r2SCAN+rVV10//rev-vdW-DF2 gives Ir(CH<sub>2</sub>CHCH<sub>2</sub>)(CO)<sub>3</sub> adsorbed on Ir(111) with an O precoverage of 7.4 nm⁻² (in-plane cell area 1.61 nm²) (remark: the same calculation in rev-vdW-DF2 missed its lab check on clean surfaces; a ligand is bound by another atom than usual; an adsorbed state may be short-lived) a binding energy to the surface (negative if bound) of -3.23 eV. optB88-vdW//rev-vdW-DF2 gives MoI<sub>4</sub> on Si-terminated tetragonal MoSi<sub>2</sub>(112) at an initial Si adatom coverage of 16.9 × 10¹⁴ cm⁻² (in-plane cell area 1.24 nm²) (remark: the same calculation in rev-vdW-DF2 missed its lab check on clean surfaces; the surface itself rearranges; the layer rearranges into a lower form than its reference; the layer has a lower arrangement that the search missed) a binding energy to the surface (negative if bound) of -3.50 eV. optB88-vdW//rev-vdW-DF2 gives H<sub>2</sub> adsorbed on Ru(10-15) precovered with p-cymene at 1.2 molecules per nm² (1.69 nm² cell, cymene: p-cymene) (remark: the same calculation in rev-vdW-DF2 missed its lab check on clean surfaces; an adsorbed state may be short-lived; it may split as it lands) a binding energy to the surface (negative if bound) of -0.65 eV. rev-vdW-DF2//r2SCAN+rVV10 predicts that O<sub>2</sub> on α-cristobalite SiO<sub>2</sub>(101) with 4.9 NH<sub>2</sub>/nm² (molecular adsorption, coverage 0.61 nm⁻²) (remark: not checked against measurements; the surface is metastable, as it has a lower form) has a ΔE<sub>ads</sub> (negative means binding) of -0.13 eV. rev-vdW-DF2 predicts that Co(EtCp)2 adsorbed on Si-terminated CoSi2(111) precovered with 4.0 CH3 per nm² (in-plane cell area 1.49 nm²) (remark: this method missed its lab check on clean surfaces; includes a transfer of charge that depends on the cell, and is probably overstated) has a binding energy to the surface (negative if bound) of -1.26 eV and an adsorption energy difference from the bare surface (positive if weaker) of 0.59 eV. rev-vdW-DF2 predicts that CO adsorbed on Mo(110) with an I precoverage of 6.2 nm⁻² (in-plane cell area 1.12 nm²) (remark: this method missed its lab check on clean surfaces) has a binding energy to the surface (negative if bound) of -1.75 eV and an adsorption energy difference from the bare surface (positive if weaker) of 0.23 eV. rev-vdW-DF2 predicts that AlH3(N(CH3)3) adsorbed on Al-terminated Al3Ta(110) precovered with 5.7 I per nm² (in-plane cell area 1.4 nm²) (remark: this method missed its lab check on clean surfaces; the layer rearranges into a higher form than its reference, and a lower one may exist; an adsorbed state may be short-lived) has a binding energy to the surface (negative if bound) of -1.66 eV. optB88-vdW//rev-vdW-DF2 gives PH<sub>3</sub>* on Al/Cu-terminated θ-CuAl<sub>2</sub>(101) (remark: the same calculation in rev-vdW-DF2 missed its lab check) a binding energy to the surface (negative if bound) of -0.57 eV. ωB97M-V//r2SCAN+rVV10 predicts that pyridine adsorbed on amorphous Si3N4 with 4.3 F and 4.3 NH per nm² (coverage 0.86 per nm², intact) (remark: not checked against measurements; one small patch, and a learned potential made the glass; the surface is metastable, as it has a lower form) has a ΔE<sub>ads</sub> (negative means binding) of -1.00 eV. rev-vdW-DF2 predicts that AlH3(N(CH3)3) adsorbed on Al-terminated γ-TiAl(110) precovered with 17.5 Al per nm² (in-plane cell area 1.37 nm²) (remark: this method missed its lab check on clean surfaces) has a binding energy to the surface (negative if bound) of -1.32 eV and an adsorption energy difference from the bare surface (positive if weaker) of 0.58 eV. rev-vdW-DF2//r2SCAN+rVV10 predicts that Si2Cl6 adsorbed on bare GaAs(110) (coverage 0.74 per nm², intact) (remark: the same calculation in r2SCAN+rVV10 missed its lab check; at best metastable, as a reacted form is lower in r2SCAN+rVV10) has a ΔE<sub>ads</sub> (negative means binding) of -0.49 eV. r2SCAN+rVV10 predicts that CF4 adsorbed on Si(111), with one Cl on each top Si atom (coverage 0.87 per nm², intact) (remark: not checked against measurements) has a ΔE<sub>ads</sub> (negative means binding) of -0.16 eV. RPBE//rev-vdW-DF2 predicts that SiH<sub>2</sub>Cl<sub>2</sub> adsorbate on RhSi(011) in the MnP structure type (axis setting b < a < c), Si-terminated and precovered with 17.7 F atoms per nm² (in-plane cell area 1.58 nm²) (remark: the same calculation in rev-vdW-DF2 missed its lab check on clean surfaces; the surface itself rearranges; the layer rearranges into a lower form than its reference; an adsorbed state may be short-lived; the layer has a lower arrangement that the search missed; may include a further rebuilding of the surface) has a binding energy to the surface (negative if bound) of 0.17 eV and an adsorption energy difference from the bare surface (positive if weaker) of -0.06 eV. RPBE//rev-vdW-DF2 predicts that the SiH<sub>3</sub>N(CH<sub>3</sub>)<sub>2</sub> adsorbate on the CoSi(100) slab with mixed Co–Si termination and a pre-existing adlayer of 3.4 N(CH<sub>3</sub>)<sub>2</sub> units per nm² (in-plane cell area 1.17 nm²) (remark: the same calculation in rev-vdW-DF2 missed its lab check on clean surfaces; the layer rearranges into a higher form than its reference, and a lower one may exist; it may split as it lands) has a binding energy to the surface (negative if bound) of 0.75 eV. ωB97M-V//r2SCAN+rVV10 gives RuCp2 adsorbed on Ge(111), with one H on each top Ge atom (molecular adsorption, coverage 0.80 nm⁻²) (remark: not checked against measurements) a ΔE<sub>ads</sub> (negative means binding) of -0.50 eV. optB88-vdW//rev-vdW-DF2 predicts that the CO adsorbate on the RhAl(110) slab with mixed Al–Rh termination and a pre-existing adlayer of 5.9 Al(CH<sub>3</sub>) units per nm² (in-plane cell area 1.01 nm²) (remark: the same calculation in rev-vdW-DF2 missed its lab check on clean surfaces; the layer rearranges into a higher form than its reference, and a lower one may exist) has a binding energy to the surface (negative if bound) of -0.93 eV and an adsorption energy difference from the bare surface (positive if weaker) of 0.88 eV.